{"formula": "In2AuAg", "sg": "Amm2", "xc": "GGA-PBEsol", "bulk modulus [GPa]": 80}
{"formula": "La2BaSe3", "sg": "P-3m1", "xc": "PET-MAD-S 1.6 (machine-learned potential)", "bulk modulus [GPa]": 62}